Calculated properties

We ran PBEsol on AgCuLiCsBr$_4$ (space group C2) and found that its ΔE$_f$ is -1.07 eV/atom.

When HgZn3S2Se2 (space group Pmm2) is calculated with rSCAN, the ΔE$_f$ is -0.72 eV/atom.